1. single Cl atom inserted into amorphous Ru37Ta37N26, ground-state site, average across supercells: DFT-r2SCAN (remark: a most stable site has a host atom moved to another place, and a lower one may have been missed; a learned potential made the glass) r_min from Cl to the host 2.49 Å, first-shell coordination number of Cl 8